First-principles data

molybdenite (molybdenum disulphide) (P6_3/mmc), K incorporated on the Mo sublattice (KMo) by HSE06 (remark: a lower state may be missing) → lowest stable charge -2 e